Sr2ZnO3 (space group Pnma), +2% biaxial strain in the (100) plane, other dimensions held
functional: BLYP
calculated bandgap: 2.6 eV